Calculated properties

## Al₃P₂As in P3m1
DFT (LDA) results
ΔHf: -0.58 eV/atom

## Nb₂S₅ in I4/mmm
RPBE results
remark: doubtful: it includes the strain energy of another functional's geometry
ΔHf: -0.49 eV/atom